[HSE06 on r2SCAN geometries] am-InGaZnO4, O atom (bonded to 2 Ga and 2 Zn at 1.88 to 2.26 Å), defect-free, quenched sample 5 (remark: such values missed their lab check; a learned potential made the glass): ¹⁷O quadrupole coupling constant (C_Q) = -3.53 MHz